DFT results

At the RPA+ on HSE06's orbitals level, interstitial lithium (Li_i) diffusion in ZnTe (charge state +1) (remark: this method missed its lab check) shows a barrier to long-range migration in 3D of 0.34 eV. At the RPA+ on r2SCAN's orbitals level, H migration by the interstitial mechanism in ZnO (wurtzite, charge +1) (remark: this method missed its lab check) shows a barrier to long-range migration in 3D of 0.74 eV. At the RPA+ on HSE06's orbitals level, In migration by the interstitial mechanism in BAs (zinc-blende, charge +1) (remark: In r2SCAN another form that isn't compact lies up to 0.4 eV below the one that the barrier counts from; this method missed its lab check) shows an energy barrier E_mig for migration at least along [1 0 0] of 2.40 eV. At the RPA+ on r2SCAN's orbitals level, rubidium vacancy (V_Rb) diffusion in rock-salt RbBr (charge state -1) shows a 1NN hop barrier (d = 4.90 Å) of 0.67 eV. At the hybrid DFT (HSE06) level, Ca migration by the vacancy mechanism in CaF2 (fluorite-type, charge -2) (remark: not checked against measurements) shows a 1NN hop barrier (d = 3.85 Å) of 2.15 eV. At the hybrid DFT (HSE06) level, interstitial argon (Ar_i) diffusion in θ-Al2O3 (charge state 0) (remark: this method missed its lab check) shows an energy barrier to migration along [0 1 0] of 0.36 eV. According to CCSD(T) embedded in RPA+, interstitial phosphorus (P_i) diffusion in zinc-blende BN (charge state +1) (remark: At the highest saddle the closed shell isn't the lowest electronic state; this method missed its lab check) has a barrier to long-range migration in 3D of 4.08 eV. According to CCSD(T) embedded in RPA+, vacancy-mediated fluorine diffusion on the oxygen sublattice in MgO (charge state +1) (remark: At the highest saddle the closed shell isn't the lowest electronic state; this method missed its lab check) has a barrier to long-range migration in 3D of 4.38 eV. According to DFT (r2SCAN), interstitial gold (Au_i) diffusion in GaAs (charge state +1) has an E_mig for 3D diffusion of 0.28 eV. According to r2SCAN on a learned potential's paths, O migration by the interstitial mechanism in Zr6C3O2 (space group C2/m) (path: the easiest) has an activation energy for migration of 3.10 eV. According to RPA+ on r2SCAN's orbitals, interstitial hydrogen (H_i) diffusion in 3C-SiC (charge state +1) (remark: this method missed its lab check) has a barrier to long-range migration in 3D of 0.60 eV. According to CCSD(T) embedded in RPA+, Zn migration by the interstitial mechanism in SiO2 (α-quartz, charge +2) (remark: this method missed its lab check) has an energy barrier to migration along [0 0 1] of 0.12 eV. According to DFT (r2SCAN), vacancy-mediated indium diffusion on the iridium sublattice in Ir has an E_mig for 3D diffusion of 2.83 eV, a highest saddle-point energy for solute jumps of 0.80 eV, a diffusion activation energy Q of 4.08 eV, a single-vacancy formation energy of 1.58 eV and a solute-vacancy binding energy (positive = attractive) of 0.33 eV. At the DFT (r2SCAN) level, Be migration by the vacancy mechanism in AlN (space group P63mc) (wurtzite, on Al's site, paired with a vacancy of Al, charge -4) (remark: The guest and the vacancy have formal charges of one sign, so they may repel, and be kept together only by the definition) shows a migration energy in the (0 0 1) plane of 2.15 eV, a highest saddle-point energy for solute jumps of 1.80 eV and an activation barrier for 3D migration (upper bound) of 2.45 eV. According to hybrid DFT (HSE06), vacancy-mediated sulfur diffusion on the phosphorus sublattice in InP (charge state +2) (remark: The guest and the vacancy have formal charges of one sign, so they may repel, and be kept together only by the definition) has an E_mig for 3D diffusion of 2.39 eV. At the DFT (r2SCAN) level, interstitial boron (B_i) diffusion in CdTe (charge state +3) (remark: this method missed its lab check) shows a barrier to long-range migration in 3D of 1.03 eV.